Calculated properties

AlN, Zr–Zn defect pair (Zr_{Al}–Zn_{Al}), charge -1, spin 1/2, about Cs symmetry, nucleus: Al with 4 N at 1.87 to 1.88 Å, 2.95 Å from the atom with the most spin, mean of 2 alike; r2SCAN on HSE06 geometries (remark: the isotropic part lacks core polarization); isotropic hyperfine parameter a for ²⁷Al 14.1 MHz; axial part b of the aluminum-27 hyperfine interaction (A∥ = A_iso + 2b) 0.62 MHz